Calculated properties

- HBr adsorbed on the clean Co(0001) surface, 1.19 intact molecules per nm²: r2SCAN+rVV10 (remark: at best metastable, as a reacted form is lower in r2SCAN+rVV10) shortest bond from adsorbate Br to surface Co 2.66 Å, largest change in Br-H bond length on adsorption 0.015 Å